At the HSE06 hybrid DFT level, Cs3RbAu2HCl (space group No. 6) shows a density of 4.340 g/cm³, a mean distance to the nearest neighbour of 3.400 Å, a lattice constant a of 8.530 Å, a lattice constant b of 4.970 Å, a lattice constant c of 8.708 Å and a β of the conventional cell of 108.6 °.
According to r2SCAN meta-GGA, Be2Zn3STe4 (space group R3m) has a density of 5.110 g/cm³, a mean distance to the nearest neighbour of 2.444 Å, a lattice constant a of 4.115 Å, a lattice constant c of 50.31 Å and a mean distance from the Be site to its 4 nearest neighbours of 2.420 Å.
At the HSE06 hybrid DFT level, Rb3NaCuI5 (space group Imm2) shows a density of 4.012 g/cm³, a mean distance to the nearest neighbour of 3.204 Å, a lattice constant a of 4.583 Å, a lattice constant b of 6.451 Å, a lattice constant c of 27.37 Å and a mean distance from Na to its 5 nearest neighbours of 3.093 Å.
At the r2SCAN meta-GGA level, Cs2NaRhF6 (cesium sodium rhodium fluoride) (space group No. 225) (+3% biaxial strain in the (001) plane) shows a density of 4.875 g/cm³, a mean distance to the nearest neighbour of 2.251 Å, a shortest distance from F to its first shell of neighbours of 1.998 Å, a longest distance from F to its first shell of neighbours of 2.009 Å and a strain normal to the (001) plane of -2.301 %.